{"formula": "(CH3)3CN transfer from adsorbed MoO((CH3)3CN) to the Mo(111) surface (leaving adsorbed MoO)", "xc": "optB88-vdW//rev-vdW-DF2", "remark": "the same calculation in rev-vdW-DF2 missed its lab check", "intrinsic activation energy of the surface step, from the adsorbed reactant [eV]": 1.18}
{"formula": "H loss from Ta(NH)F2* to give TaNF2* and H* on the N-terminated (10-11) facet of epsilon-TaN", "xc": "optB88-vdW//rev-vdW-DF2", "remark": "the same calculation in rev-vdW-DF2 missed its lab check", "intrinsic activation energy of the surface step, from the adsorbed reactant [eV]": 0.95}
{"formula": "the reaction CH2NH* → CH2N* + H* on Al-terminated RuAl(100)", "xc": "RPBE//rev-vdW-DF2", "intrinsic activation energy of the surface step, from the adsorbed reactant [eV]": 1.71, "transition-state energy referenced to the vapour-phase reactant [eV]": 0.53}
{"formula": "PH3* → PH2* + H* on Rh(211)", "xc": "optB88-vdW//rev-vdW-DF2", "remark": "the same calculation in rev-vdW-DF2 missed its lab check; the saddle is mainly another motion than the bond's breaking", "intrinsic activation energy of the surface step, from the adsorbed reactant [eV]": 0.21, "transition-state energy referenced to the vapour-phase reactant [eV]": -1.51}
{"formula": "the reaction AlH2(acac)* → AlH2* + acac* on Al/Sc-terminated Al3Sc(111)", "case": "acac: acetylacetonate", "xc": "rev-vdW-DF2", "remark": "this method missed its lab check", "intrinsic activation energy of the surface step, from the adsorbed reactant [eV]": 0.31, "transition-state energy referenced to the vapour-phase reactant [eV]": -1.46}
{"formula": "the reaction Ni(CH2CHCH2)(Cp)* → Ni(CH2CHCH2)* + (Cp)* on Ni(111)", "xc": "optB88-vdW//rev-vdW-DF2", "remark": "the same calculation in rev-vdW-DF2 missed its lab check; the saddle is mainly another motion than the bond's breaking", "intrinsic activation energy of the surface step, from the adsorbed reactant [eV]": 0.48, "transition-state energy referenced to the vapour-phase reactant [eV]": -0.55}
{"formula": "the reaction Ru(Me-amd)2(CO)* → Ru(Me-amd)(CO)* + Me-amd* on Ru(10-11)", "case": "Me-amd: N,N'-dimethylacetamidinate", "xc": "rev-vdW-DF2", "remark": "this method missed its lab check", "intrinsic activation energy of the surface step, from the adsorbed reactant [eV]": 0.61}
{"formula": "*SiBr2 → *SiBr + *Br on t-WSi2(112) (tetragonal phase, Si-terminated)", "xc": "rev-vdW-DF2", "remark": "this method missed its lab check", "intrinsic activation energy of the surface step, from the adsorbed reactant [eV]": 0.15, "transition-state energy referenced to the vapour-phase reactant [eV]": -2.13}
{"formula": "the reaction SiClF3* → SiClF2* + F* on Si-terminated C54-TiSi2(111)", "xc": "rev-vdW-DF2", "remark": "this method missed its lab check; DFT didn't follow the whole path", "intrinsic activation energy of the surface step, from the adsorbed reactant [eV]": 0.78, "transition-state energy referenced to the vapour-phase reactant [eV]": 0.53}
{"formula": "reaction Co(cyclo[CCHCHCHCH])(Cp)* → Co(Cp)* + cyclo[CCHCHCHCH]* on Al/Co-terminated CoAl(110)", "xc": "rev-vdW-DF2", "remark": "this method missed its lab check; the program warned about an electronic state", "intrinsic activation energy of the surface step, from the adsorbed reactant [eV]": 0.90}
{"formula": "CH3CHCH2* -> CH2CHCH2* + H* on IrSi(011) with Si termination, in the b < a < c setting", "xc": "RPBE//rev-vdW-DF2", "intrinsic activation energy of the surface step, from the adsorbed reactant [eV]": 0.56, "transition-state energy referenced to the vapour-phase reactant [eV]": 0.32}
{"formula": "the reaction CH3NH* → CH3* + NH* on Si/Ti-terminated Ti5Si3(0001)", "xc": "r²SCAN+rVV10//rev-vdW-DF2", "remark": "the same calculation in rev-vdW-DF2 missed its lab check; run without spin, with rev-vdW-DF2's change with spin added; the program warned about an electronic state", "intrinsic activation energy of the surface step, from the adsorbed reactant [eV]": 0.89}
{"formula": "decomposition of MoN(CO)2* to Mo(CO)2* + N* on the Mo/N-terminated (001) surface of β-Mo2N", "xc": "RPBE//rev-vdW-DF2", "remark": "the barrier may be far too high, as the path may not begin at the reactant's lowest pose", "intrinsic activation energy of the surface step, from the adsorbed reactant [eV]": 1.07}
{"formula": "the reaction WOBr2* → WBr2* + O* on W(110)", "xc": "r²SCAN+rVV10//rev-vdW-DF2", "remark": "the same calculation in rev-vdW-DF2 missed its lab check", "intrinsic activation energy of the surface step, from the adsorbed reactant [eV]": 0.26}
{"formula": "CH2CCHCH* → CH2CCHC* + H* on Ir(111)", "xc": "RPBE//rev-vdW-DF2", "intrinsic activation energy of the surface step, from the adsorbed reactant [eV]": 0.52}
{"formula": "the reaction SiBrCl* → SiCl* + Br* on Si-terminated TaSi2(10-12)", "xc": "r²SCAN+rVV10//rev-vdW-DF2", "remark": "the same calculation in rev-vdW-DF2 missed its lab check", "intrinsic activation energy of the surface step, from the adsorbed reactant [eV]": 0.17}
{"formula": "the reaction HF* → F* + H* on Si-terminated Mo5Si3(110)", "xc": "rev-vdW-DF2", "remark": "this method missed its lab check", "intrinsic activation energy of the surface step, from the adsorbed reactant [eV]": 0.32, "transition-state energy referenced to the vapour-phase reactant [eV]": 0.12}
{"formula": "reaction SiI* → I* + Si* on Si-terminated CoSi2(111)", "xc": "optB88-vdW//rev-vdW-DF2", "remark": "the same calculation in rev-vdW-DF2 missed its lab check", "intrinsic activation energy of the surface step, from the adsorbed reactant [eV]": 0.34}
{"formula": "elementary step CO2* → CO* + O* at the Al/Ni-terminated (110) surface of NiAl", "xc": "optB88-vdW//rev-vdW-DF2", "remark": "the same calculation in rev-vdW-DF2 missed its lab check", "intrinsic activation energy of the surface step, from the adsorbed reactant [eV]": 0.64, "transition-state energy referenced to the vapour-phase reactant [eV]": -0.10}
{"formula": "dissociation of adsorbed CH3CHCH into CH3CHC* and H* on Al-terminated Al3Ti(110)", "xc": "rev-vdW-DF2", "remark": "this method missed its lab check", "intrinsic activation energy of the surface step, from the adsorbed reactant [eV]": 0.40}
{"formula": "dissociation of adsorbed TaHI4 into TaI4* and H* on Al-terminated Al3Ta(110)", "xc": "rev-vdW-DF2", "remark": "this method missed its lab check", "intrinsic activation energy of the surface step, from the adsorbed reactant [eV]": 0.49}
{"formula": "Al(CH3)I* dissociation to Al(CH3)* + I* on the (110) face of the γ phase of TiAl, Al-terminated", "xc": "r²SCAN+rVV10//rev-vdW-DF2", "remark": "the same calculation in rev-vdW-DF2 missed its lab check; the slab's lower magnetic state isn't used", "intrinsic activation energy of the surface step, from the adsorbed reactant [eV]": 0.02}
{"formula": "dissociation of adsorbed SiH2OCH3 into SiHOCH3* and H* on Si-terminated NbSi2(10-12)", "xc": "RPBE//rev-vdW-DF2", "remark": "the surface itself rearranges", "intrinsic activation energy of the surface step, from the adsorbed reactant [eV]": 0.39}
{"formula": "CH2CHCC* -> CHCHCC* + H* on PtSi(011) with Si termination, in the b < a < c setting", "xc": "optB88-vdW//rev-vdW-DF2", "remark": "the same calculation in rev-vdW-DF2 missed its lab check; the surface itself rearranges", "intrinsic activation energy of the surface step, from the adsorbed reactant [eV]": 1.14}